Within PBEsol, a (110)-oriented surface of VCrMnSi (F-43m) (4.0-Å-thick slab) (remark: doubtful) is found to have a vacuum work function of 4.70 eV.
A (110)-oriented surface of Rh<sub>8</sub>Ni (I4/mmm) (11.3-Å-thick slab) was studied in HSE06, where its vacuum work function equals 5.12 eV.
Within HSE06, a (100)-oriented surface of Sn<sub>4</sub>PSe<sub>3</sub> (I4/mmm) (5.8-Å-thick slab) (remark: doubtful) is found to have a vacuum work function of 4.58 eV.
Within r²SCAN, a (110)-oriented surface of MoCu (P4/mmm) (3.6-Å-thick slab) is found to have a vacuum work function of 4.33 eV.
Within PBEsol, the (110) surface of PdAgZnIn (F-43m) (4.5 Å film) is found to have a vacuum work function of 4.30 eV.
Within PBEsol, a (110)-oriented surface of Ca<sub>5</sub>Mg<sub>4</sub>Y (P4/mmm) (8.2-Å-thick slab) is found to have a vacuum work function of 3.10 eV.
Within HISS, a (110)-oriented surface of MgSc<sub>2</sub>Co (P4/mmm) (8.8-Å-thick slab) is found to have a vacuum work function of 3.55 eV.
Within HSE06, the (10-10) surface of Sc2RhGa3 (P63/mmc) (9.1 Å film) is found to have a vacuum work function of 3.55 eV.
A (001) thin film of WCr (thickness ≈ 12 Å) was studied in MS-PBEl, where its vacuum work function equals 4.21 eV.
Within r²SCAN, a (110)-oriented surface of La<sub>8</sub>Zn (I4/mmm) (15.1-Å-thick slab) is found to have a vacuum work function of 2.89 eV.
Within HSE06, a (001)-oriented surface of Ta<sub>6</sub>Nb<sub>5</sub> (C2/m) (12.4-Å-thick slab) is found to have a vacuum work function of 3.81 eV.
Within HSE06, the (10-10) surface of Sc3IrGa2Al3 (P-62m) (11.5 Å film) is found to have a vacuum work function of 3.62 eV.